DFT results

protonolysis reaction Al(CH3)2Cl(g) + CH3OH(g) → Al(CH3O)(CH3)2(g) + HCl(g) by collision-limit rate theory on ωB97M-V//ωB97X-D3(BJ) (remark: this method missed its lab check on rates; no saddle was found, and the real rate may be far lower) => common logarithm of an upper bound on the second-order rate coefficient in cm³ molecule⁻¹ s⁻¹ at 100 °C in the infinite-pressure limit -14.1, common logarithm of an upper bound on the second-order rate coefficient in cm³ molecule⁻¹ s⁻¹ at 200 °C in the infinite-pressure limit -13.3, common logarithm of an upper bound on the second-order rate coefficient in cm³ molecule⁻¹ s⁻¹ at 300 °C in the infinite-pressure limit -12.7, common logarithm of an upper bound on the second-order rate coefficient in cm³ molecule⁻¹ s⁻¹ at 400 °C in the infinite-pressure limit -12.3
two-atom system of uncharged Na and Ti in free space, energies in the center-of-mass system, collision at zero impact parameter, lowest state found by scalar-relativistic PBE0 (remark: not checked against measurements) => classical turning point at 1000 eV 0.4102 Å, classical turning point at 3000 eV 0.2539 Å
low-density amorphous structure of InGaZnO4 at 5.53 grams per cubic centimetre, In atom (bonded to 5 O; 3.50 Å from the defect) at interstitial H (charge +1; as a hydroxyl; nearest metals Zn at 2.5 Å, Zn at 2.5 Å, In at 2.8 Å, Zn at 3.4 Å and In at 3.5 Å) by LAK on r2SCAN geometries (remark: such values missed their lab check, which had only other elements; a learned potential made the glass; the sign means little, as η is near 1) => indium-115 quadrupolar coupling C_Q -228 MHz
dissociation of adsorbed MoO2F2 into adsorbed MoOF2 and O on Mo(110) by harmonic transition-state theory on optB88-vdW//rev-vdW-DF2 (remark: the same calculation in rev-vdW-DF2 missed its lab check on barriers; it probably has a faster way to split) => log10 of the forward rate constant in s⁻¹ at 200 °C 10.9, log10 of the forward rate constant in s⁻¹ at 300 °C 11.2, log10 of the forward rate constant in s⁻¹ at 400 °C 11.4, log10 of the reverse rate coefficient in s⁻¹ per surface site at 300 °C, for unit coverages of the reacting species 7.4, log10 of the reaction probability per incident gas molecule at 300 °C 0.0
unsupported 6-cation-layer ZrO2 (010) slab cleaved from the monoclinic P21/c phase, without adsorbed species by r2SCAN+rVV10 (remark: the same calculation in HSE06 missed its lab check; the k-mesh can miss a band edge) => average bulk-referenced IP of the two surfaces 8.08 eV
2H-WSe2 (P63/mmc) substitutionally doped with niobium to 3.2×10²⁰ cm⁻³ (2% of the tungsten sites), ordered uncharged dopants in a bulk layered crystal, r2SCAN+rVV10-optimized lattice of the undoped material, spin-orbit effects ignored by LAK on r2SCAN+rVV10 geometries (remark: the same calculation in HSE06 missed its lab check) => optical effective mass of the undoped host at the same hole concentration in the rigid-band approximation 0.827 m0, unscreened ħω_p (undoped host, rigid bands, same hole concentration) 0.733 eV
wurtzite GaN with 16.7% Ca and 16.7% Si on the cation sublattice, (0001) epitaxial film, +2% biaxial strain, alloy modeled by one Ga32Ca8Si8N48 SQS by HSE06 on r2SCAN+rVV10 geometries (remark: this method missed its lab check) => computed band-gap energy (counting any defect levels) 2.5 eV
a shorted capacitor of polar (Pca21) Hf0.5Zr0.5O2 (001) between Si-ended CoSi2(001) electrodes, 10 cation planes thick, ordered alloy, fluorite-type CoSi2 strained to fit the film, abrupt single-domain model, polarization counted from cubic fluorite by RPBE on r2SCAN+rVV10 geometries (remark: the same calculation in r2SCAN+rVV10 missed its lab check; the electrode is strained by up to 5.1%; includes any change in the interface's bonding) => change in electron Schottky barrier height on polarization reversal (P away from minus toward the electrode) 0.04 eV
gas-phase F⁺ formation via e⁻ + BrF → Br + F⁺ + 2e⁻ by ωB97M-V//ωB97X-D3(BJ) (remark: not checked against measurements) => reaction threshold energy from thermochemistry at 0 K 19.92 eV
Cu native-oxide surrogate, Cu2O(100) with 5.6 bridging OH per square nanometer, HfCl4 adsorbed on a full inhibitor layer of butanethiol (bound by BuSH + OH* → C4H9S* + H2O; 5.6 per nm²), less one molecule per cell,, 1.43 nm² supercell by rev-vdW-DF2//r2SCAN+rVV10 (remark: not checked against measurements) => ΔE_ads for the molecularly adsorbed state (negative = stable) -0.36 eV
Al (aluminum) (space group Fm-3m), H-N pair (interstitial H and interstitial N), supercell of 108 sites, d(H–N) = 3.36 Å, no host neighbors in common, CN(H–Al) = 4, CN(N–Al) = 4 by PBEsol on rescaled r2SCAN geometries (remark: not checked against measurements; takes r2SCAN's k-mesh correction, which is too large for this functional) => E_b (positive if bound) 0.024 eV
CO adsorbed on Al/Sc-terminated Al3Sc(111) by rev-vdW-DF2 (remark: this method missed its lab check; some starts fell apart, so it may be short-lived) => E_ads (negative if bound) -1.16 eV, E_form (ref. CH4(g), H2O(g), H2(g)) 1.59 eV
reaction RhCp(CO)2* → Rh(CO)2* + (Cp)* on Rh(111) precovered with 5.1 O per nm², surface cell area 1.57 nm² by rev-vdW-DF2 (remark: a lower path may have been missed; DFT didn't follow the whole path) => transition-state Rh–C bond length for the bond being broken 2.29 Å, magnitude of the TS imaginary frequency with the slab atoms held fixed 155 1/cm, q_Bader(ads) at the TS 0.10 e, ΔE_ZPE‡ for the forward reaction -0.09 eV
gaseous PbOF2, name: difluorooxolead by ωB97X-D3(BJ) => Hirshfeld atomic charge of Pb 0.95 e, Hirshfeld atomic charge of O -0.38 e, Hirshfeld charge on each F atom -0.28 e
gas-phase reaction HfCp(OiPr)3 → HfCp(OiPr)2 + OiPr by a collision-limit estimate on ωB97M(2)//PBE0-D3(BJ) (remark: not checked against measurements) => upper bound on log10(k∞/s⁻¹) at 200 °C -32.4, upper bound on log10(k∞/s⁻¹) at 300 °C -23.1, upper bound on log10(k∞/s⁻¹) at 400 °C -16.6
amorphous InGaZnO_x (In/Ga/Zn molar ratio 10/1/1), In atom (with a share of the trapped electrons; neighbours O at 2.16, 2.18 and 2.22 Å; nearest metal In at 2.90 Å; 2.62 Å from the defect) at interstitial H (charge -1; as a hydroxyl; nearest metals In at 2.4 Å, In at 2.5 Å, In at 2.5 Å, In at 2.6 Å and In at 3.1 Å) by r2SCAN ΔSCF (remark: not checked against measurements; a learned potential made the glass; it may ionize in a larger cell; metals trap two of the electrons, and in HSE06 such forms are almost never as stable as charge +1; includes a lasting rearrangement of the glass; without the cell's charged background, about 0.2 eV higher per unit of positive charge) => In 3d core-level binding energy shift relative to the In average in the defect-free film -0.43 eV
bare Ru(0001) surface, C atom (in C9H9O3Ru; bonded to 2 H, C and Ru) of the adsorbed product of the step Ru(dmbd)(CO)3 → C9H9O3Ru* + H* (Ru(dmbd)(CO)3 dissociates at a C-H bond of one of the diene's methyls; dmbd = 2,3-dimethylbutadiene), adsorbate coverage of 0.99 per nm² by r2SCAN on r2SCAN+rVV10 geometries (remark: the product may have lower forms) => atoms-in-molecules (AIM) charge on C in the ground state -0.21 e, QTAIM charge of C in the presence of the core hole, including the hole's charge -1.15 e, number of electrons gained by the adsorbate on core-hole formation from Bader analysis, which overestimates the charge transfer 0.67
anatase TiO2 with 3 Ga for Ti and 1 interstitial Ga in 16 formula units, lowest arrangement found, stress-free, space group P1 by r2SCAN+rVV10 (remark: not checked against measurements) => average distance from Ti to its bonded neighbors 1.945 Å, effective coordination number of Ti 5.8, average distance from Ga to its bonded neighbors 1.948 Å, effective coordination number of Ga 5.6
interstitial H near the interface of amorphous Al2O3 on amorphous InGaZnO4, 0.8 Å into the amorphous InGaZnO4 from interface 1, bonded to 1 O at charge +1, bonded to 1 Ga + 1 Zn at charge -1, Fermi level at the VBM of amorphous InGaZnO4, against H2 molecules by HISS (remark: one site in one model; not checked against measurements) => ΔH_f (q = +1) -4.30 eV, ΔH_f (q = -1) 4.86 eV
clean cobalt (0001) surface, ordered monolayer of the amine C8H19N (R-NH2 → RNH2*, R = octyl), surface density 5.44 molecules per nm², 2 in each cell by optB88-vdW on rev-vdW-DF2 geometries (remark: this kind of calculation missed its lab check; such changes were mostly too negative; noisy by about 0.05 eV) => ΔΦ -3.18 eV
transformation of CH3C(O)OOH plus GeH2F(GeH3) into CH3COOH plus GeH2F(OGeH3) under aqueous conditions, solutes in molecular (undissociated) form, 1 M in pure water, implicit solvation only by ωB97M-V/SMD//B3LYP-D4 (remark: checked against only a few measurements) => ΔG_rxn at 25 °C -370.2 kJ mol⁻¹, ΔE_rxn (electronic) -378.1 kJ mol⁻¹
Si-terminated MnP-type RhSi(011) with Hf substituted for one Rh atom 0.5 Å below the surface, indexed with b < a < c by rev-vdW-DF2 (remark: this method missed its lab check on pure metals) => E_f(Hf_Rh) with respect to solid Hf and Rh 1.16 eV, energy change on moving the impurity to this site from an equivalent site 3.3 Å below the surface 0.07 eV
bare Ir(111), Cl atom (bonded to 3 Ir of the surface) of reacted SnCl4 (split into Cl3Sn (on Ir) and Cl (on Ir)), coverage 0.98 per nm² by PBEsol ΔSCF on r2SCAN+rVV10 geometries (remark: not checked against measurements; other products may be lower) => ΔE_B(Cl 2p3/2) relative to Sn-bonded Cl in SnCl4 gas with the surface's pre-adsorption work function added -1.76 eV
Ge(100)-(2×1):H with one H per dimer atom, etch step (*Ge)2(*GeH)GeH + MeOH(g) → (*Ge)2(*GeH)Ge(OCH3) + H2(g) (MeOH replacing H), 1.28 nm² surface cell by r2SCAN+rVV10 (remark: its k-points omit Γ, so the gap may be too wide) => slab HOMO energy vs. vacuum before the reaction step -4.92 eV, energy of the lowest unoccupied state of the initial slab, referenced to vacuum -3.54 eV, highest occupied energy level of the slab relative to vacuum after the reaction step and removal of any gaseous product -5.00 eV
Nb (niobium) (space group Im-3m) by RPBE on rescaled r2SCAN geometries (remark: not checked against measurements) => bulk Sharvin conductance per unit area in the [011] direction at 300 K 1.83 ×10¹⁵ S/m²
the gas-phase dissociative ionization e⁻ + SbH2(OEt) → SbH2⁺ + OEt + 2 e⁻ by ωB97M-V//ωB97X-D3(BJ) (remark: not checked against measurements; a structure keeps a stray imaginary mode) => reaction threshold energy from thermochemistry at 0 K 11.29 eV
one He atom on free-standing graphene with a divacancy by transition-state theory on RPBE-D3(0) on r2SCAN+rVV10 geometries (remark: not checked against measurements; rough, by a factor of ten or more; no tunnelling) => log10 k (through-sheet barrier-crossing rate k in s⁻¹ per opening, from gas at 1 bar, 25 °C) -49.4, log10 k (through-sheet barrier-crossing rate k in s⁻¹ per opening, from gas at 1 bar, 400 °C) -18.2
bare NiAl(110) surface, surface Al atom (bonded to 6 Ni and 2 Al, and to N of the adsorbate; 0.3 Å above the adsorbate-free surface's top heavy atom; one of 2 alike) beside intact adsorbed Al(NMe2)3, adsorbate coverage of 1.08 per nm² by RPBE ΔSCF on r2SCAN+rVV10 geometries (remark: its lab check passed, but had no case like this) => Al 2p3/2 BE shift from the substrate signal 0.28 eV
a shorted capacitor of tetragonal (P4mm) BaTiO3 (001) between Pt(001) electrodes, 13 cation planes thick, ending in BaO, fcc Pt strained to fit the film, abrupt single-domain model by r2SCAN+rVV10 (remark: not checked against measurements) => P_⊥(mid-film)/P_⊥(bulk) 114 %
TiBr2 (titanium dibromide) (space group P-3m1) by r2SCAN+rVV10//rev-vdW-DF2 (remark: has imaginary modes; open d shells are described poorly without a U; only collinear orders in a small cell were searched) => net magnetisation per formula unit 2 μB, maximum atomic magnetic moment μ_max 1.71 μB
indium gallium oxide (amorphous, 1 In per 1 Ga), Ga atom (bonded to 5 O; 3.86 Å from the defect) at an O vacancy (charge 0; the missing O was bonded to 3 In; nearest metals In at 1.7 Å, In at 1.9 Å, In at 2.6 Å, Ga at 3.4 Å and Ga at 3.5 Å) by LAK on r2SCAN geometries (remark: such values missed their lab check; a learned potential made the glass) => ⁷¹Ga quadrupole coupling constant (C_Q) 18.8 MHz
elementary step cyclo[CH(SiH3)CHCHCHCH]* → C5H5* + SiH3* on TiSi(210) (Si termination, cell axes b < c < a) by RPBE//rev-vdW-DF2 => intrinsic activation energy of the surface step, from the adsorbed reactant 0.38 eV, transition-state level on the energy profile, with the gas-phase reactant as zero 0.04 eV